At the LAK on r²SCAN geometries level, an O atom (bonded to 2 In and 1 Zn; to 3 In and 1 Zn without the defect; 2.22 Å from the defect) at an O vacancy (charge +2; the missing O was bonded to 4 In; nearest metals In at 2.1 Å, In at 2.5 Å, In at 2.6 Å, In at 2.7 Å and Zn at 3.6 Å) in In-Ga-Zn oxide (amorphous, 2:1:1 metal atomic ratio) (remark: such values missed their lab check; a learned potential made the glass; the sign means little, as η is near 1) shows a nuclear quadrupole coupling constant C_Q of ¹⁷O of 2.53 MHz.
At the B3LYP-D4/C-PCM level, the TS2 structure for aqueous-phase Si–O scission of Si(OSiH₃)₂F-OSiH₃ (a molecular model of SiO₂) by the H₂PO₄⁻ anion (3 further explicit waters, etchant at 1 mol/L, associative path; at this point: Si-O breaks and H transfer) shows a distance between the central Si and the leaving O of 1.894 Å and an unsigned wavenumber of the imaginary mode of 581 cm-1.
At the PBE0-D3(BJ) level, the gas-phase reaction In(NEt2) → In + NEt2 shows a reactant In-N distance to the leaving group of 2.115 Å, a Σ(Wiberg-Mayer bond orders) to the leaving ligand of 0.95, a relaxed bond stiffness (inverse compliance) of the bond being cleaved of 201 N/m, a total Bader charge of the departing ligand in the reactant complex of -0.59 e and an electronic dissociation energy with fragments kept at their geometries in the reactant of 256 kJ/mol.
According to PBE0-D3(BJ)/SMD//B3LYP-D4 with no outer waters, the aqueous equilibrium [Ni(H2O)6]²⁺ + C6H5N3 ⇌ [Ni(C6H5N3)(H2O)5]²⁺ + H2O (ligand, in any protonation state: benzotriazole) (remark: the same calculation in ωB97M-V/SMD missed its lab check; the method's mean absolute error on like measurements is 8.8 log units) has a base-10 logarithm of the binding constant K at 25 °C of 2.5.